Computed values

Formula; Symmetry; System; Functional; Result
Cu; Fm-3m; foreign Ga atom on the (100) crystal face, one terrace-adsorbed Ga atom per 7.6 Å of ledge, on an unreconstructed vicinal (9 -1 1) face with ledges along [011] and terraces 11.4 Å across; PBEsol; "height relative to the unrelaxed terrace 1.63 Å; shortest gallium-copper distance 2.44 Å"
Co; Fm-3m; atomic C adsorbate on the (111)-oriented surface, C in a mid-terrace hcp site on unreconstructed vicinal (332), coordinated to 3 terrace Co, close-packed B-type steps (triangular microfacet), terrace width 11.3 Å, one C per 7.3 Å of step; PBEsol; "height relative to the unrelaxed terrace 0.96 Å; shortest carbon-cobalt distance 1.76 Å"
Rh; Fm-3m; foreign Mo atom on the (111) crystal face, unreconstructed (332) vicinal face, close-packed B ledges with triangular microfacets, 12.3 Å terraces, Mo(ad) in an hcp hollow on the terrace, one per 8.0 Å of ledge; PBEsol; "height relative to the unrelaxed terrace 1.59 Å; shortest molybdenum-rhodium distance 2.29 Å"